DFT results

Formula, Space group, Method, Remark, Mixing energy relative to BaZn2O3 and BaCd2O3 in the Immm structure [meV/atom]
barium zinc cadmium oxide (Ba2ZnCd3O6), #5, DFT-LDA, doubtful: it includes the strain energy of another functional's geometry, 14.59